Calculated properties

Within HSE06, zirconium at the palladium position (Zr_{Pd}) in atokite (Pd3Sn) (1 in 24) is found to have a calculated energy of the lowest unoccupied state relative to the highest occupied state of 0.000 eV.
P substituting for Se (site 2 of 3) in WMoSe3Te (P-6m2) (1 in 18) was studied in rVV10, where its calculated energy of the lowest unoccupied state relative to the highest occupied state equals 0.000 eV.
Bismuth at the platinum position (Bi_{Pt}) in half-Heusler TiPtGe (F-43m) (25% Bi) was studied in HSE06 (remark: doubtful: the moment doesn't fit the electron count, so bands are partly filled on this k-mesh), where its calculated energy of the lowest unoccupied state relative to the highest occupied state equals 0.000 eV, its total magnetization of the cell equals 3.748 μB and its maximum spin magnetic moment on a single atom equals 0.726 μB.
Bromine at the oxygen position (Br_{O}) (5-fold site) in Sr2PbO4-type Cd2SnO4 (12.5% Br) was studied in LDA, where its calculated energy of the lowest unoccupied state relative to the highest occupied state equals 0.000 eV.
Si substituting for N (next to 2 C) in FeC6N6H8O2 (C2/m) (1 in 12) was studied in HISS, where its calculated energy of the lowest unoccupied state relative to the highest occupied state equals 2.116 eV, its total magnetization of the cell equals 7 μB and its maximum spin magnetic moment on a single atom equals 3.633 μB.
Within GGA-PBEsol, silicon at the phosphorus position (Si_{P}) (8-fold site) in monoclinic Sr3Cd2P4 (C2/m) (1 in 16) is found to have a calculated energy of the lowest unoccupied state relative to the highest occupied state of 0.000 eV.
Within evGW0@r2SCAN, phosphorus at the tellurium position (P_{Te}) in orthorhombic Y2Se2Te (Immm) (1 in 7) is found to have a calculated energy of the lowest unoccupied state relative to the highest occupied state of 1.399 eV.
Within optB88-vdW, silicon at the copper position (Si_{Cu}) in stannite Cu2ZnGeS4 (I-42m) (1 in 10) is found to have a calculated energy of the lowest unoccupied state relative to the highest occupied state of 0.000 eV.
Neutral selenium on the aluminum site (Se_{Al}) in rhombohedral ordered In0.5Al0.5Se (R3m) (28-atom cell) was studied in WC, where its calculated energy of the lowest unoccupied state relative to the highest occupied state equals 0.000 eV.
Iodine at the sulfur position (I_{S}) in stannite Ag2ZnSnS4 (1 in 16) was studied in WC, where its calculated energy of the lowest unoccupied state relative to the highest occupied state equals 0.000 eV.
A neutral fluorine-site vacancy (V_{F}) in monoclinic BSF (P21/m) (24-atom cell) was studied in DD-r2SCANH, where its calculated energy of the lowest unoccupied state relative to the highest occupied state equals 3.696 eV, its total magnetization of the cell equals 1 μB and its maximum spin magnetic moment on a single atom equals 0.414 μB.
As substituting for N (site 2 of 4) in AlB3N4 (R3m) (25% As) was studied in GGA-PBEsol, where its calculated energy of the lowest unoccupied state relative to the highest occupied state equals 0.000 eV.
Within HSE06, orthorhombic Ba2CuF6 (Cmce) is found to have a calculated energy of the lowest unoccupied state relative to the highest occupied state of 4.751 eV and a maximum spin magnetic moment on a single atom of 0.822 μB.
Within GFN1-xTB (tight binding), hexagonal ZrSe2 (P63/mmc) (remark: doubtful: it relaxed to a cell whose proportions differ from the given one's by over 8%) is found to have a calculated energy of the lowest unoccupied state relative to the highest occupied state of 0.000 eV.
Within HSE06, monoclinic SnSi6 (C2/m) is found to have a calculated energy of the lowest unoccupied state relative to the highest occupied state of 0.161 eV.
tetragonal Ga2SbBi (P-4m2) was studied in SOGGA, where its calculated energy of the lowest unoccupied state relative to the highest occupied state equals 0.000 eV.
Within AM05, silver at the mercury position (Ag_{Hg}) (site 5 of 5) in monoclinic ordered HgSe0.2Te0.8 (Cm) (1 in 15) is found to have a calculated energy of the lowest unoccupied state relative to the highest occupied state of 0.000 eV.
Within HSE06, phosphorus at the tellurium position (P_{Te}) in orthorhombic Hg3SeTe2 (Imm2) (1 in 10) is found to have a calculated energy of the lowest unoccupied state relative to the highest occupied state of 0.000 eV.
Within HISS, neutral antimony on the gallium site (Sb_{Ga}) (site 1 of 3) in monoclinic In4Ga3Sb7 (Cm) (42-atom cell) is found to have a calculated energy of the lowest unoccupied state relative to the highest occupied state of 0.000 eV.
As substituting for Bi in MgBi2O6 (P42/mnm) (25% As) was studied in r2SCAN+rVV10 (remark: doubtful: the k-points may have missed a band edge, or a crossing of bands), where its calculated energy of the lowest unoccupied state relative to the highest occupied state equals 0.031 eV.
monoclinic ordered GeSb2Se1.5Te2.5 (Cm) was studied in LDA, where its calculated energy of the lowest unoccupied state relative to the highest occupied state equals 0.185 eV.
Within GAM, beryllium at the aluminum position (Be_{Al}) (next to 2 N) in monoclinic Ga3Al2N2As3 (Cm) (1 in 8) is found to have a calculated energy of the lowest unoccupied state relative to the highest occupied state of 0.000 eV.
In substituting for Nb in NbAs (I41md) (1 in 18) was studied in GGA-PBEsol, where its calculated energy of the lowest unoccupied state relative to the highest occupied state equals 0.000 eV.
Within HSE06, carbon at the phosphorus position (C_{P}) (site 2 of 2) in orthorhombic ordered LaP0.75Sb0.25 (Pmmm) (1 in 12) is found to have a calculated energy of the lowest unoccupied state relative to the highest occupied state of 0.000 eV.
Within HSE06, a neutral Nb vacancy in half-Heusler NbIrGe (F-43m) (24-atom cell) is found to have a calculated energy of the lowest unoccupied state relative to the highest occupied state of 0.000 eV.
Chlorine at the selenium position (Cl_{Se}) (site 4 of 4) in triclinic Se2F (P1) (12.5% Cl) was studied in r2SCAN+D3(BJ), where its calculated energy of the lowest unoccupied state relative to the highest occupied state equals 0.000 eV.
A neutral tin-site vacancy (V_{Sn}) in orthorhombic ordered SnGe1.5Si0.5N4 (Imm2) (28-atom cell) was studied in HSE06, where its calculated energy of the lowest unoccupied state relative to the highest occupied state equals 0.000 eV, its total magnetization of the cell equals 4 μB and its maximum spin magnetic moment on a single atom equals 0.579 μB.
A neutral gallium-site vacancy (V_{Ga}) (site 4 of 5) in rhombohedral Ga5Al2As6Sb (R3m) (42-atom cell) was studied in r²SCAN, where its calculated energy of the lowest unoccupied state relative to the highest occupied state equals 0.000 eV.
Within GGA-PBEsol, platinum at the indium position (Pt_{In}) in monoclinic InNbO4 (P2/c) (1 in 8) is found to have a calculated energy of the lowest unoccupied state relative to the highest occupied state of 0.396 eV.
A neutral sodium-site vacancy (v_{Na}) (site 2 of 3) in monoclinic Na3VBr6 (C2) (30-atom cell) was studied in HSEsol, where its calculated energy of the lowest unoccupied state relative to the highest occupied state equals 0.901 eV, its total magnetization of the cell equals 5 μB and its maximum spin magnetic moment on a single atom equals 1.905 μB.
Within r2SCAN+D4, Bi substituting for Te (next to 4 Cd) in Cd2Zn2SeTe3 (P-4m2) (1 in 12) is found to have a calculated energy of the lowest unoccupied state relative to the highest occupied state of 0.000 eV.
triclinic In7P2As4Sb (P1) was studied in r²SCAN, where its calculated energy of the lowest unoccupied state relative to the highest occupied state equals 0.000 eV.